Crystal	Symmetry	Theory	Net magnetic moment [μB/atom]
InBiS	#12	r²SCAN+rVV10	0.0